According to r²SCAN+U, cubic CoMg2O4 in Fd-3m has a magnetic moment of 0.00 μB per atom.